crystal	case	method	remark	¹⁷O C_Q [MHz]
InGaZnO4 in the amorphous state	O atom (bonded to 3 In and 1 Zn; 3.28 Å from the defect) at an O vacancy holding two H (charge +2; as one H on metal and a hydroxyl; the missing O was bonded to 1 Ga and 3 Zn; nearest metals Zn at 1.8 Å, Zn at 1.9 Å, Zn at 2.7 Å, Ga at 3.1 Å and In at 3.4 Å)	LAK on r²SCAN geometries	such values missed their lab check; a learned potential made the glass	-3.20